| crystal | space group | case | functional | remark | result |
|---|---|---|---|---|---|
| Ca₃LaNi₈ | R3m, #160 | neutral point defect V(Ca) (next to 1 Ca, 3 La and 12 Ni), 36-atom supercell | DFT (LDA) | - | density of states within about 0.4 eV of the Fermi level 0.845 states/eV per atom |
| Rb₂LiCdF₆ | Fm3̄m, #225 | neutral point defect Rbᵢ, 40-atom supercell | DFT (r2SCAN) | doubtful: the average over energy may be far from the value at the Fermi level itself, and can even change the other way | density of states within about 0.4 eV of the Fermi level 0.502 states/eV per atom |
| Cr₅Ir₄ | I4/mmm, #139 | - | DFT (r2SCAN) | - | density of states within about 0.4 eV of the Fermi level 1.165 states/eV per atom |
| rock-salt indium nitride | Fm3̄m, #225 | - | DFT-PBEsol | - | density of states within about 0.4 eV of the Fermi level 0.101 states/eV per atom |
| Sc₁₀In₃Sb₃ | P6̄2m, #189 | - | DFT-PBEsol | - | density of states within about 0.4 eV of the Fermi level 0.850 states/eV per atom |
| MnFe₃Si₄ | R3, #146 | point defect Co(Fe), site fraction 1/12 | HISS | - | density of states within about 0.4 eV of the Fermi level 0.170 states/eV per atom; spin polarisation near the Fermi level 1.31 %; net spin moment of the cell 28.98 μB; largest spin moment on one atom 3.087 μB |
| Ti₄AgAl₅ | P4/mmm, #123 | neutral point defect V(Ti) (site 2 of 2), 40-atom supercell | vdW-DF3-opt1 | - | density of states within about 0.4 eV of the Fermi level 0.709 states/eV per atom |
| Hf₃Rh₂In₃ | P31m, #157 | neutral point defect Hf(Rh), 48-atom supercell | hybrid DFT (HSE06) | - | density of states within about 0.4 eV of the Fermi level 0.404 states/eV per atom |
| NbPd₁₄Zn | P4/mmm, #123 | point defect In(Pd) (site 1 of 5), site fraction 1/28 | WC | doubtful: the average over energy may be far from the value at the Fermi level itself, and can even change the other way | density of states within about 0.4 eV of the Fermi level 0.970 states/eV per atom |
| MAX-phase Ti₂GaN | - | point defect Sn(Ti), site fraction 1/16 | DFT (r2SCAN) | - | density of states within about 0.4 eV of the Fermi level 0.422 states/eV per atom |
| Mn₂CoO₆ | - | ultrathin sheet | DFT (r2SCAN) | not the ground state | density of states within about 0.4 eV of the Fermi level 0.076 states/eV per atom; spin polarisation near the Fermi level -35.36 %; largest spin moment on one atom 2.691 μB |
| BaCa₂Mg₂Sn₂ | R3̄m, #166 | point defect Ag(Mg), site fraction 1/8 | optB88-vdW | - | density of states within about 0.4 eV of the Fermi level 0.229 states/eV per atom |